compound & space group & case & theory & largest spin moment on one atom [μB] \\
\hline
Mn2SeTe & P-6m2 & -2.4% biaxial strain in the (0001) plane & DFT (PBEsol) & 3.907 \\
NaV$_{2}$O$_{4}$ & Fd$\bar{3}$m & - & LAK & 1.461 \\